Simulation summary

Task: estimate the HSE06 result for ordered Ba2PI0.5Br0.5 (P2/m, no. 10).
Answer: calculated energy gap 1.92 eV

Q: What does HSE06 give for Bi2O2Te (I4/mmm) (+1.6% biaxial strain in the (001) plane, other dimensions held) (remark: without LO-TO splitting)?
A: The highest optical phonon frequency at Γ is 374 cm-1.

Task: estimate the HSE06 result for Zn4Te3O (P-43m, no. 215).
Answer: frequency of the lowest Γ-point optical mode (negative values denote imaginary frequencies) 64.32 cm-1

Q: What does MACE-MPA-0 (machine-learned potential) give for SrAg2Au (R3m)?
A: The stiffness matrix element C44 is 13.69 GPa, the Hill-averaged Poisson ratio is 0.319, the polycrystalline longitudinal elastic wave velocity v_l is 2.719 km/s, the polycrystalline transverse sound velocity is 1.403 km/s and the elastic-constant Debye temperature T_D is 159.1 K.

Q: What does LDA give for 2H-WTe2 (+0.8% uniaxial strain along [0001])?
A: The V/N is 24.4 Å³/atom.

Task: estimate the PET-OMAD-S (machine-learned potential) result for NbWMo2 (Imm2).
Answer: Hill-averaged shear modulus G_H 88.44 GPa, Young's modulus (Voigt–Reuss–Hill average) 236.6 GPa, Hill-averaged Poisson ratio 0.338, polycrystalline longitudinal elastic wave velocity v_l 5.433 km/s, polycrystalline transverse sound velocity 2.689 km/s and elastic-constant Debye temperature T_D 357.3 K

Task: estimate the LDA result for MgPd5 (Cmmm, no. 65) (at 1.5 GPa).
Answer: V/N 14.2 Å³/atom

Q: What does MACE-MPA-0 (machine-learned potential) give for BaEu5Ca2Mg4 (I4/mmm)?
A: The V/N is 37.4 Å³/atom.